DFT results

## defect chalcopyrite HgAl2Se4, Se-on-Hg antisite
r2SCAN with HSE06 band edges results
unpaired electrons (charge +2): 0.00
unpaired electrons (charge +1): 1
unpaired electrons (charge 0): 0.00
unpaired electrons (charge -2): 0.00

## Y3CuGeSe7 (space group P63), Mg dopant on an Y site
r2SCAN with HSE06 band edges results
remark: further charges may be stable
unpaired electrons (charge 0): 1
unpaired electrons (charge -1): 0.00

## titanium tin oxide TiSn2O4 (space group P42/mbc), F dopant on an O site, site 8h at 0.1 0.62 0
r2SCAN with HSE06 band edges results
unpaired electrons (charge +1): 0.00
unpaired electrons (charge 0): 1

## IGZO (space group R3m), Pb dopant on an In site
r2SCAN with HSE06 band edges results
unpaired electrons (charge +1): 0.00
unpaired electrons (charge 0): 1
unpaired electrons (charge -1): 0.00